Computed values

Y5Si3 in P63/mcm, Lu substituting for Y (15-fold site), 1 in 20 by GGA-PBEsol → energy of substitution 0.12 eV